Calculated properties

| Compound | Symmetry | Functional | Result |
|---|---|---|---|
| NiCo3ScO8 | No. 12 | r2SCAN+U | ρ 4.84 g/cm³; decomposition energy ΔE_d (compound minus competing phases) 96 meV per atom |
| SrOs2O6 | No. 155 | r2SCAN | calculated band gap 0.49 eV |
| ThCr2Si2-type SrCo2Si2 | I4/mmm | r2SCAN | K_0 82 GPa |
| perovskite LiEuH3 | - | r2SCAN+U, with Eu²⁺ and U = 5 eV | r2SCAN+U bandgap with 4f electrons treated as valence 0.59 eV |
| (SBr3)(SO3Cl) | No. 143 | r2SCAN+D4 | volume 28.4 Å³/atom |
| Cs2Na2Al3Cl13 | No. 1 | r2SCAN+rVV10 | volume 28.1 Å³/atom |
| NbSeBr3 | No. 13 | r2SCAN+rVV10 | calculated band gap 0.96 eV |
| LaGdNiAu | No. 38 | r2SCAN | shear modulus 19 GPa; E 53 GPa |